Calculated properties

1. 4H-SiC(112̄0)/SiO₂ interface structure, interstitial C (charge 0; spin moment 2 μB; 6.4 Å into the 4H-SiC from the interface; nearest its centre are C at 0.0 Å, C at 1.4 Å and Si at 1.8 Å) in a stack: PBEsol on HSE06 geometries (remark: atoms' shifts narrowly missed their lab check; one small model of the interface) initial-state C 1s binding-energy shift caused by the defect (one atom 1.4 Å from the defect's centre) -0.30 eV, initial-state Si 2p binding-energy shift caused by the defect (one atom 1.8 Å from the defect's centre, the lower in value of 2 sorts there) -0.30 eV, initial-state Si 2p binding-energy shift caused by the defect (one atom 1.8 Å from the defect's centre, the higher in value of 2 sorts there) -0.24 eV, initial-state Si 2p binding-energy shift caused by the defect (mean over 2 atoms 2.6 Å from the defect's centre) -0.27 eV, initial-state C 1s binding-energy shift caused by the defect (mean over 4 atoms 2.8 Å from the defect's centre) -0.08 eV, initial-state Si 2p binding-energy shift caused by the defect (one atom 3.0 Å from the defect's centre) 0.04 eV